Calculated properties

Crystal	Space group	Case	Functional	E_vac − E_CBM [eV]
tetragonal Cs2SnCl3Br	I4mm	(100) surface, 8.2 Å slab	DFT-r2SCAN	2.4